First-principles data

| Compound | Space group | Case | Functional | Result |
|---|---|---|---|---|
| Al4PAs3 | P-43m, No. 215 | under uniaxial strain of +2% in the [001] direction | DFT (r2SCAN) | energy relative to the unstrained cell 2.354 meV/atom; uniaxial stress, positive in tension 1.750 GPa |
| La3Re2O10 | C2/m, No. 12 | -1.5% (001) biaxial strain | SevenNet-l3i5 (machine-learned potential) | energy relative to the unstrained cell 2.900 meV/atom; mean in-plane stress, positive in tension -2.280 GPa |
| WMoS2Se2 | P-6m2, No. 187 | +1% (0001) biaxial strain | PET-OMAD-S+D3(BJ) (machine-learned potential) | energy relative to the unstrained cell 3.061 meV/atom; mean in-plane stress, positive in tension 2.713 GPa |
| CaCdGeP2 | P6_3mc, No. 186 | under uniaxial strain of +2% in the [11-20] direction | DFT (r2SCAN) | energy relative to the unstrained cell 2.389 meV/atom; uniaxial stress, positive in tension 1.629 GPa |